First-principles data

At the RPBE//r2SCAN+rVV10 level, the reaction La(HCOO)* + 2 F* → La vacancy + LaF2(HCOO)(g) at a top La atom (originally bonded to 9 F) on LaF3(0001) (1.33 nm² cell) (remark: not checked against measurements) shows a desorption energy of the etch product of 2.61 eV.
At the DFT-r2SCAN level, the As_{B} defect in c-boron arsenide (net charge +2 e) (remark: such values missed their lab check) shows an initial-state As 3d binding-energy shift from the perfect crystal (one atom 0.0 Å from the defect's centre) of 2.14 eV and an initial-state As 3d binding-energy shift from the perfect crystal (mean over 4 atoms 2.4 Å from the defect's centre) of 1.55 eV.
According to DFT-r2SCAN, an O atom (neighbours Ga at 1.81 Å (which has 4 O), Zn at 2.03 Å (4 O), In at 2.04 Å (6 O); 2.33 Å from the defect) at interstitial H (charge -1; as H on metal; nearest metals Zn at 1.6 Å, Zn at 2.0 Å, Ga at 2.5 Å, In at 3.2 Å and In at 3.2 Å) in non-crystalline In–Ga–Zn oxide with [In]:[Ga]:[Zn] = 4:2:3 (remark: not checked against measurements; a learned potential made the glass; usually not the lowest form at this charge; without the cell's charged background, about 0.2 eV higher per unit of positive charge; with the core hole its sign may differ) has an initial-state O 1s binding-energy shift (relative to its element's mean in the defect-free film) of -0.38 eV and an initial-state O 1s binding-energy shift (relative to the same atom without the defect) of -0.84 eV.
According to HSE06 on r2SCAN geometries, an O atom (bonded to 3 In and 1 Ga at 1.85 to 2.54 Å) in non-crystalline In–Ga–Zn oxide with [In]:[Ga]:[Zn] = 4:1:1 (defect-free, melt-quenched sample 1) (remark: such values missed their lab check; a learned potential made the glass) has a quadrupole coupling C_Q of ¹⁷O of -2.30 MHz.
According to DFT (LDA), wurtzite Al0.67Sc0.33N co-doped with Be on 2.08% of cation sites and O on 2.08% of anion sites (cell relaxed to zero stress, single Al31Sc16BeN47O SQS, lowest-energy polarization inversion path found with no imposed uniformity, 48 f.u.) (remark: not checked against measurements) has a switching barrier of 58.3 meV per formula unit.
According to DFT-r2SCAN, a freestanding (100) thin film (t = 1.94 nm) of ruthenium aluminide (RuAl) (Pm-3m) (13 atomic planes, both outermost planes Al, [010] transport at 300 K) (remark: not checked against measurements) has a ballistic conductance per width of 24.9 G₀/nm, a ballistic conductance per cross-sectional area of 0.994 ×10¹⁵ S/m², a ratio to the bulk's ballistic conductance per area of 0.784 and a ratio to the bulk's conductivity (at the same constant relaxation time) of 0.749.
At the r2SCAN-D4//ωB97X-D3(BJ) level, the gas-phase dissociative ionization e⁻ + BMe2(NMe3) → BMe(NMe3) + CH3⁺ + 2 e⁻ (remark: not checked against measurements) shows a thermochemical threshold energy at 0 K of 13.94 eV.
At the DD-PBE0 on HSE06 geometries level, the C_{Si}–Va_{Si} complex in α-quartz silica (P3221) (charge -3, spin 1/2, about C1 symmetry, nucleus: C with 3 O at 1.20 to 1.35 Å, part of the defect, 6.07 Å from the atom with the most spin) (remark: HSE06, which gave the structure, may spread the hole too far) shows an isotropic ¹³C hyperfine coupling a of 0.00 MHz, an axial ¹³C hyperfine coupling b (A∥ = a + 2b) of 0.07 MHz and a net spin on the atom (in its Voronoi cell) of 0.000 electrons.
At the transition-state theory on optB88-vdW//r2SCAN+rVV10 level, the reaction N-H* + SiH3(NSi2H6) → N-SiH3* + disilazane on a-Si3N4 with 4.3 NH2/nm² and 4.3 NH/nm² (1.16 nm² slab cell, gas phase at 10 Pa) (remark: r2SCAN+rVV10 missed its lab check on sticking probabilities; its edge-sharing tetrahedra may be unusually reactive; one patch of a glass that a learned potential made; the slab has a lower form; with estimated vibrations) shows a log10 of the net rate per site in s⁻¹, ignoring competing reactions (150 °C) of -4.0, a log10 of the net rate per site in s⁻¹, ignoring competing reactions (250 °C) of -3.5, a log10 of the net rate per site in s⁻¹, ignoring competing reactions (350 °C) of -3.1 and a log10 of the net rate per site in s⁻¹, ignoring competing reactions (450 °C) of -2.8.
According to ωB97X-D3(BJ), the gas-phase ligand exchange Ru(CH3)Cp(CO)2 + AlH3 → RuH(CH3)(CO)2 + AlH2Cp has a transition-state entropy at 298 K and 1 bar (relative to the separated reactants, singlet path, step 2 of 2) of -139.3 J/(mol K) and a zero-point contribution to the transition-state enthalpy (relative to the separated reactants, singlet path, step 2 of 2) of 8.1 kJ/mol.
At the ωB97M(2) with measured sublimation enthalpies level, the reaction Ru(dmpd)2(g) + 9 H2(g) → Ru(s) + 4 C2H4(g) + 6 CH4(g) (dmpd: 2,4-dimethylpentadienyl) (remark: the same calculation in ωB97M-V missed its lab check) shows a reaction enthalpy at 298 K of -3.73 eV.
According to DFT-r2SCAN, S on N's site in BN (F-43m) (charge +1, atom: N with 4 B at 1.53 to 1.58 Å, 2.6 Å from the defect) has a Bader charge of N (ground state) of -2.18 e and a change in the Bader charge of N (from the perfect crystal) of 0.01 e.
At the DFT-r2SCAN level, Na on Ga's site in wurtzite GaN (P63mc) (net spin 1 μB at charge -1 and 0 μB at charge -2) (remark: such barriers missed their lab check, and real ones can be far lower) shows a classical capture barrier from the configuration-coordinate curves (electron capture at charge -1) of 0.50 eV, a Marcus capture barrier (electron capture at charge -1) of 1.16 eV and a Marcus capture barrier (hole capture at charge -2) of 0.21 eV.
According to LAK on r2SCAN geometries, Zr-doped SnO2 (P42/mnm, 4.17% of Sn sites substituted, 1.1×10²¹ cm⁻³) (periodically repeated neutral dopants, lattice constants fixed at the undoped r2SCAN values, no SOC) (remark: not checked against measurements) has a band velocity relative to the undoped band's (corrected for the array's band folding, conduction band, at the level that one electron per dopant would reach) of 0.96, a spectral weight kept by the unfolded band (conduction band, at the level that one electron per dopant would reach) of 95 %, a share of the band on Zr (conduction band, at the level that one electron per dopant would reach) of 0.3 % and a share of the band on the replaced atom before doping (conduction band, at the level that one electron per dopant would reach) of 2.3 %.
According to scalar-relativistic LDA, the Zr–Pd pair (neutral atoms, isolated) (pair energy minus the sum of the isolated-atom energies, lowest state found) (remark: not checked against measurements) has an interaction energy (0.3 Å apart) of 10852.4 eV, an interaction energy (0.35 Å apart) of 7415.8 eV, an interaction energy (0.4 Å apart) of 5203.5 eV, an interaction energy (0.45 Å apart) of 3657.8 eV, an interaction energy (0.5 Å apart) of 2653.4 eV and an interaction energy (0.6 Å apart) of 1506.8 eV.
According to transition-state theory on optB88-vdW//r2SCAN+rVV10 (no better than guessing on published processes), the initial uptake of HfCl4 after the inhibitor (dimethylamino)trimethylsilane (100 Pa; a layer with a one-molecule gap in each cell wherever it stays) on bare Cu(111) versus hydroxylated monoclinic ZrO2(-111), with 4.5 bridging OH per nm² (precursor at 10 Pa) (remark: r2SCAN+rVV10 missed its lab check on sticking probabilities; first steps on ideal surfaces, not a film's selectivity; the limits are for a further step that takes 1 s or no time; this approach missed its lab check on selectivity) has a lower limit of log10 of the uptake rate on Cu(111) over that on ZrO2 (150 °C) of -8.1 and a upper limit of log10 of the uptake rate on Cu(111) over that on ZrO2 (150 °C) of 0.0.
According to RPBE, nickel monosilicide (NiSi) (Pnma) (structure type MnP, b < a < c, shear plane (100), shear direction [010], all other σij = 0) (remark: not well converged with the k-mesh, so an early peak may not be real) has a true shear stress (at 1.4% shear strain) of 1.66 GPa, a true shear stress (at 3.5% shear strain) of 4.10 GPa, a true shear stress (at 7% shear strain) of 7.92 GPa, a true shear stress (at 8.8% shear strain) of 9.64 GPa and a true shear stress (at 9.6% shear strain) of 10.4 GPa.
At the ωB97X-D3(BJ) level, the reactant-side complex (gas-phase ligand exchange, CuCl + Zn(C2H5)2 → Cu(C2H5) + Zn(C2H5)Cl) (spin multiplicity 1) shows an entropy at 298 K and 1 bar relative to the separated reactants of -143.6 J/(mol K), a Cu-Zn distance (additional bond between the two reactants) of 2.38 Å, a Cu-Zn Mayer bond order (additional bond between the two reactants) of 0.33, a Cu-H distance (additional bond between the two reactants) of 2.00 Å, a Cu-H Mayer bond order (additional bond between the two reactants) of 0.12 and a total Hirshfeld charge on the first reactant's atoms of -0.16 e.
At the r2SCAN+rVV10 level, a substrate-free Hf0.5Zr0.5O2 film 6 cation layers thick, cut parallel to the (110) plane of the tetragonal P42/nmc crystal (orientation given in the axes of a 3.6 × 3.6 × 5.2 Å cell, Hf planes alternating with Zr planes, 1 H2O per surface, in-plane cell area 26 Å²) (remark: not checked against measurements; it may have no barrier to the lower form; only metastable) shows a mean bond length in cation layer 1 (counted from the surface, mean of both faces) of 2.123 Å, a mean bond length in cation layer 2 (counted from the surface, mean of both faces) of 2.158 Å and a mean bond length in cation layer 3 (counted from the surface, mean of both faces) of 2.141 Å.
At the r2SCAN+rVV10 level, the reaction aniline → NHPh* + H* (dissociative adsorption) on adsorbate-free Cu(111) (0.88 nm² simulation cell) (remark: not checked against measurements) shows an adsorption energy before reaction (negative if bound) of -1.18 eV, a reaction energy (from the separated reactants to the product) of -0.62 eV and a reaction energy (from the separated reactants to the product, at the best site found) of -0.79 eV.
At the r2SCAN+rVV10 level, P42/nmc Hf0.5Zr0.5O2 containing 6.25 cation% Ga, 6.25 cation% Sc and compensating vacancies on 3.12% of O sites (cell and ions relaxed to zero stress, single Hf14Zr14Ga2Sc2O62 SQS cell) (remark: not checked against measurements) shows a mean optical permittivity of 4.85.
According to HSE06-D3(BJ)//r2SCAN+rVV10, the etch step (*O)2(*SiH)SiH + F2(g) → (*O)2SiHF + *SiHF (F2 breaking the Si-Si dimer bond; O inserted in two of its back bonds) on Si(100)-(2×1):H with one H on each dimer atom (in-plane supercell area: 1.18 nm2) (remark: not checked against measurements) has a reaction energy (from the separated reactants to the product) of -8.51 eV and a reaction energy (from the separated reactants to the product, at the best site found) of -8.57 eV.
At the rev-vdW-DF2//r2SCAN+rVV10 level, the reaction Ga(py)2* + 3 F* → Ga vacancy + GaF3(py)2(g) (py = pyridine) at a top Ga atom (originally bonded to 3 F and 2 O) on fluorinated β-Ga2O3(010), with 11.6 F per nm² (1.37 nm² cell) (remark: not checked against measurements; a state may be metastable; crowded by its periodic images; the surface is metastable, as it has a lower form) shows a desorption energy of the etch product of 3.62 eV.
At the PBE0-D3(BJ) level, gaseous TiCl3(NSi2H6) (NSi2H6: disilylamido) shows a dipole moment of 2.36 D, a HOMO energy of -8.45 eV, a calculated HOMO-LUMO gap of 5.35 eV, a zero-point energy of 160.6 kJ/mol, a standard entropy at 298 K of 464 J/(mol K) and a harmonic wavenumber of the strongest infrared band of 916 cm-1.
At the r2SCAN+rVV10 level, the VN(001)/w-AlN(0001)/VN(001) heterostructure under short-circuit boundary conditions (thickness 8 cation planes, B1-VN strained in plane to the ferroelectric, atomically sharp interfaces, monodomain) (remark: not checked against measurements; the electrode is strained by up to 7.3%; an electrode reconstructed; sensitive to spin) shows an out-of-plane electric field in the film (negative if it opposes the polarization) of 0.7 MV/cm.
At the PBE0-D3(BJ)//ωB97X-D3(BJ) level, the gas-phase ion-pair formation e⁻ + SnMe3(NH2) → SnMe3⁺ + NH2⁻ + e⁻ (remark: not checked against measurements) shows a thermochemical threshold energy at 0 K of 8.94 eV.
At the DFT-r2SCAN level, an O atom (bonded to 1 In and 3 Ga; 2.55 Å from the defect) at an O vacancy holding two H (charge 0; as two H on metals; the missing O was bonded to 3 In and 1 Zn; nearest metals Zn at 1.9 Å, In at 2.2 Å, In at 2.2 Å, In at 2.3 Å and Ga at 3.1 Å) in amorphous InGaZnO4 cooled from the melt at 3 K/ps (remark: such values missed their lab check; a learned potential made the glass) shows a quadrupole coupling C_Q of ¹⁷O of 2.47 MHz and a field-gradient asymmetry η of 0.45.
According to r2SCAN on HSE06 geometries, the Au_{Zn} defect in wurtzite zinc oxide (charge +2, spin 1/2, about Cs symmetry, nucleus: Zn with 4 O at 1.93 to 2.05 Å, 2.03 Å from the atom with the most spin) (remark: the isotropic part lacks core polarization) has an isotropic ⁶⁷Zn hyperfine coupling a of -9.27 MHz and an axial ⁶⁷Zn hyperfine coupling b (A∥ = a + 2b) of 0.54 MHz.
According to PBEsol ΔSCF on r2SCAN+rVV10 geometries, a surface O atom (bonded to 2 Zr, and to Hf of the adsorbate; level with the adsorbate-free surface's top heavy atom) beside the adsorbed product of the step Hf(NMe2)4 → Hf(NMe2)3* + NMe2* on bare m-ZrO2(-111) surface (surface coverage 0.75 nm⁻²) (remark: its lab check passed, but had no case like this; the product may have lower forms) has a core-level O 1s binding energy (from the vacuum level of the adsorbate-free surface, calibrated to one measured line) of 535.22 eV and a core-level O 1s binding-energy shift (relative to the substrate's own line) of -0.12 eV.
At the HISS level, V_O defect in the interface region of SiO2 on Si(111) (within a-SiO2, 1.0 Å beyond interface 2, first shell of 2 Si) (remark: one site in one model; a metastable level in HSE06; not converged with the cell's size; the same calculation in HSE06 missed its lab check) shows a transition level above valence band of Si (+2/+1) of 0.00 eV.
At the r2SCAN+rVV10 level, Sc-substituted wurtzite AlN (16.7% cation-site substitution) ((0001) film, εxx = εyy = 0%, single SQS cell (Al40Sc8N48)) (remark: not checked against measurements) shows a static permittivity perpendicular to c (at fixed strain) of 8.61 and a static permittivity along c (at fixed strain) of 10.92.
According to scalar-relativistic r2SCAN, an isolated pair of neutral V and Ir atoms (lowest electronic state found, the interaction energy over the bare nuclei's repulsion) (remark: not checked against measurements) has a screening function (0.3 Å apart) of 0.116, a screening function (0.35 Å apart) of 0.0902, a screening function (0.4 Å apart) of 0.0703, a screening function (0.45 Å apart) of 0.0554, a screening function (0.5 Å apart) of 0.0442 and a screening function (0.6 Å apart) of 0.0291.